DFT results

We ran DFT (r2SCAN) on YCd2 [P6/mmm] and found that its wavenumber of the lowest-lying optical phonon at the Brillouin zone centre (negative if imaginary) is 70.12 1/cm.

When A15 V3Pt [Pm-3n] (+0.75% uniaxial strain along [110]) is calculated with DFT (r2SCAN), the wavenumber of the lowest-lying optical phonon at the Brillouin zone centre (negative if imaginary) is 90.89 1/cm.

We ran rVV10 on Mg4Cl3FAt4 [I-42m] and found that its wavenumber of the lowest-lying optical phonon at the Brillouin zone centre (negative if imaginary) is -105.6 1/cm.

When Hg2Ag3 [C2/m] (in the unit cell of Au2Ag3) is calculated with MACE-MPA-0 (machine-learned potential), the wavenumber of the lowest-lying optical phonon at the Brillouin zone centre (negative if imaginary) is 73.20 1/cm.

When ordered Hf0.2Zr0.8S0.6Se1.4 [P3m1] is calculated with SevenNet-l3i5+D3(BJ) (machine-learned potential), the wavenumber of the lowest-lying optical phonon at the Brillouin zone centre (negative if imaginary) is 15.21 1/cm.

We ran DFT (r2SCAN) on ordered HgS0.4Se0.6 [R3m] (in the unit cell of Cd5S2Se3) and found that its wavenumber of the lowest-lying optical phonon at the Brillouin zone centre (negative if imaginary) is 14.59 1/cm.

When CaReF6 [R-3] ((11-20) plane strained biaxially by -1%) is calculated with DFT (PBEsol), the wavenumber of the lowest-lying optical phonon at the Brillouin zone centre (negative if imaginary) is 32.31 1/cm.

We ran DFT (r2SCAN) on Li2AgPS4 [I-42m] and found that its wavenumber of the lowest-lying optical phonon at the Brillouin zone centre (negative if imaginary) is 52.37 1/cm, its average high-frequency dielectric constant is 4.870, its mean long-wavelength refractive index is 2.207 and its refractive index difference ne − no is -0.182.

When HgGaBr4 [P-1] (at p = 6 GPa) is calculated with r²SCAN+D3(BJ), the wavenumber of the lowest-lying optical phonon at the Brillouin zone centre (negative if imaginary) is 26.31 1/cm.

When Si2Ge3C [Imm2] (at p = 20 GPa) is calculated with DFT (PBEsol), the wavenumber of the lowest-lying optical phonon at the Brillouin zone centre (negative if imaginary) is 42.46 1/cm.

We ran DFT (r2SCAN) on ordered PbS0.25Se0.5Te0.25 [R3m] (at p = 2 GPa) and found that its wavenumber of the lowest-lying optical phonon at the Brillouin zone centre (negative if imaginary) is 36.95 1/cm.

When hexagonal YSi2 (+1.6% axial strain in the [0001] direction) is calculated with hybrid DFT (HSE06), the wavenumber of the lowest-lying optical phonon at the Brillouin zone centre (negative if imaginary) is 95.75 1/cm.

We ran DFT (PBEsol) on Cs2NaInBr4 [P2/m] (in the unit cell of Cs2NaInI4) and found that its wavenumber of the lowest-lying optical phonon at the Brillouin zone centre (negative if imaginary) is -53.24 1/cm, its average high-frequency dielectric constant is 2.988 and its mean long-wavelength refractive index is 1.729.

We ran PET-OMat-S (machine-learned potential) on Hf2ZrTa3Ti6 [Cmmm] (in the unit cell of Hf2ZrTa3Mn6) and found that its wavenumber of the lowest-lying optical phonon at the Brillouin zone centre (negative if imaginary) is 63.51 1/cm.

When CsErS2 [R-3m] ((0001) plane strained biaxially by -2.4%) is calculated with DFT (r2SCAN), the wavenumber of the lowest-lying optical phonon at the Brillouin zone centre (negative if imaginary) is 57.65 1/cm.

When BaCaNi [P21/m] (+1% axial strain in the [100] direction) is calculated with SevenNet-0 (machine-learned potential) (remark: doubtful: it relaxed to a cell whose proportions differ from the given one's by over 8%), the wavenumber of the lowest-lying optical phonon at the Brillouin zone centre (negative if imaginary) is -69.36 1/cm.

When Ba3FeNb2O9 [P-3m1] is calculated with MACE-MPA-0 (machine-learned potential), the wavenumber of the lowest-lying optical phonon at the Brillouin zone centre (negative if imaginary) is 78.20 1/cm.

We ran hybrid DFT (HSE06) on Ta3Pt4Cu [Pmmm] and found that its wavenumber of the lowest-lying optical phonon at the Brillouin zone centre (negative if imaginary) is 47.52 1/cm.

We ran DFT (r2SCAN) on ordered Cd0.2Mg0.6Zn0.2S0.4Te0.6 [Cm] ((001) plane strained biaxially by -1.6%) and found that its wavenumber of the lowest-lying optical phonon at the Brillouin zone centre (negative if imaginary) is 43.66 1/cm, its average high-frequency dielectric constant is 5.425 and its mean long-wavelength refractive index is 2.329.

We ran DFT (r2SCAN) on MgHfAg4 [Cmmm] (at p = 6 GPa) and found that its wavenumber of the lowest-lying optical phonon at the Brillouin zone centre (negative if imaginary) is 30.21 1/cm.

When InAl2PAs2 [Immm] is calculated with DFT (r2SCAN), the wavenumber of the lowest-lying optical phonon at the Brillouin zone centre (negative if imaginary) is 86.66 1/cm.

When palmierite-type Ba3Nb2O8 ((0001) plane strained biaxially by -0.8%) is calculated with DFT (r2SCAN), the wavenumber of the lowest-lying optical phonon at the Brillouin zone centre (negative if imaginary) is -44.54 1/cm, the average high-frequency dielectric constant is 3.583, the mean long-wavelength refractive index is 1.893 and the refractive index difference ne − no is 0.030.

We ran Stillinger-Weber (force field) on Hg2Zn2SSe3 [R3m] and found that its wavenumber of the lowest-lying optical phonon at the Brillouin zone centre (negative if imaginary) is 36.69 1/cm.

When monoclinic BaBiO3 [C2/m] (+1% biaxial strain in the (001) plane) is calculated with DFT (PBEsol), the wavenumber of the lowest-lying optical phonon at the Brillouin zone centre (negative if imaginary) is 38.51 1/cm.